DFT results

Calculations on a surface Hf atom (bonded to 7 O, and to F of the adsorbate; 1.9 Å below the adsorbate-free surface's top heavy atom) beside intact adsorbed WF6 on hydroxylated monoclinic HfO2(-111), with 2.3 terminal OH and 2.3 bridging OH per nm² (coverage 0.76 per nm²) with PBEsol ΔSCF on r²SCAN+rVV10 geometries (remark: its lab check passed, but had no case like this; less sure for a transition metal in a compound) yield a Hf 4f7/2 CLS relative to the substrate component of 0.38 eV.